Computed values

Compound & Space group & System & Theory & Remark & Result \\
\hline
La2PtSn2 & C2/m & (010) surface, 7.0 Å film & BEEF-vdW & - & electronic density of states near the Fermi level (within about 0.2 eV) 0.867 states/eV per atom \\
CaMgAuAl & C2/m & (0 0 1) surface, 7.6 Å slab & r2SCAN & - & electronic density of states near the Fermi level (within about 0.2 eV) 0.546 states/eV per atom \\
BaRh$_2$Sn & P6$_3$/mmc & (10$\bar{1}$0) surface, 7.9 Å slab & r2SCAN & doubtful & electronic density of states near the Fermi level (within about 0.2 eV) 0.788 states/eV per atom \\
Au$_2$InSn & R3m & - & r2SCAN & - & electronic density of states near the Fermi level (within about 0.2 eV) 0.356 states/eV per atom; average v$_F$ 10.78 10⁵ m/s \\
BaPdAgZn & R3m & (11$\bar{2}$0) surface, 6.7 Å slab & PBEsol & - & electronic density of states near the Fermi level (within about 0.2 eV) 0.380 states/eV per atom \\
Mn$_2$B & Fddd & (0 1 0) surface, 7.1 Å slab & HSE06 & doubtful: the cells may be in different spin or electronic states, so their differences needn't come from the stated change & electronic density of states near the Fermi level (within about 0.2 eV) 0.432 states/eV per atom \\
TaPd$_3$ & Pmmn & (1 0 0) surface, 9.1 Å slab & HSE06 & - & electronic density of states near the Fermi level (within about 0.2 eV) 0.546 states/eV per atom \\
RuCoCu2 & P4/mmm & - & PBEsol & - & electronic density of states near the Fermi level (within about 0.2 eV) 1.239 states/eV per atom; average v$_F$ 2.847 10⁵ m/s; spin polarization around the Fermi energy -38.06 %; Hill-averaged shear modulus G$_H$ 71.31 GPa; Young's modulus (Voigt–Reuss–Hill average) 192.7 GPa; stiffness matrix element C11 313.7 GPa \\
Ta$_2$NbW$_3$Mo$_6$ & Immm & (0 0 1) surface, 13.4 Å slab & HSEsol & doubtful & electronic density of states near the Fermi level (within about 0.2 eV) 0.458 states/eV per atom \\
Sc$_6$ZnTe$_2$ & P$\bar{6}$2m & - & PBEsol & - & electronic density of states near the Fermi level (within about 0.2 eV) 1.180 states/eV per atom; Hill-averaged shear modulus G$_H$ 48.79 GPa; Young's modulus (Voigt–Reuss–Hill average) 120.9 GPa; stiffness matrix element C11 142.2 GPa; stiffness matrix element C12 55.78 GPa; stiffness matrix element C13 46.81 GPa \\
WMoPt$_4$ & P4/mmm & (1 1 0) surface, 7.8 Å slab & r2SCAN & - & electronic density of states near the Fermi level (within about 0.2 eV) 0.823 states/eV per atom \\
Pd4AuSn & C2/m & (100) surface, 12.5 Å film & rev-vdW-DF2 & - & electronic density of states near the Fermi level (within about 0.2 eV) 0.466 states/eV per atom \\